First-principles data

CaIrAlO6 [P-31c], on the lattice of BaIrAlO6
functional: PBEsol0
remark: doubtful
computed bandgap: 0.71 eV

CdMg4O6Zn [C2]
functional: PBEsol
V/N: 10.1 Å³/atom